DFT results

[r2SCAN] cadmium tin fluoride CdSnF6 [R-3, no. 148]: hole polaron level above the VBM = 3.76 eV, EST (hole) = 1.47 eV
[r2SCAN] AlPO4 [C2/c]: hole polaron level above the VBM = 2.34 eV, EST (hole) = 0.91 eV
[r2SCAN] cesium indium oxide CsInO2 [P6_3/mmc, no. 194]: hole polaron level above the VBM = 1.27 eV, EST (hole) = 0.39 eV
[r2SCAN] cesium niobium fluoride Cs3NbF8 [I-42m, no. 121]: hole polaron level above the VBM = 3.93 eV, EST (hole) = 1.62 eV
[r2SCAN] BaBr2O6 [C2/c, no. 15]: hole polaron level above the VBM = 2.54 eV, EST (hole) = 0.87 eV
[r2SCAN] InNaP2O7 [P2_1/c, no. 14]: hole polaron level above the VBM = 2.41 eV, EST (hole) = 0.93 eV
[r2SCAN] Sr2CaB2O6 [C2/m, no. 12]: hole polaron level above the VBM = 2.01 eV, EST (hole) = 0.78 eV
[r2SCAN+rVV10] Cs6Pb2O5 [C2/m]: hole polaron level above the VBM = 0.90 eV, EST (hole) = 0.35 eV
[r2SCAN] BaBr2·2H2O [C2/c, no. 15]: hole polaron level above the VBM = 2.55 eV, EST (hole) = 0.89 eV
[r2SCAN] cesium zirconium fluoride Cs2ZrF6 [P-3m1, no. 164]: hole polaron level above the VBM = 4.77 eV, EST (hole) = 1.93 eV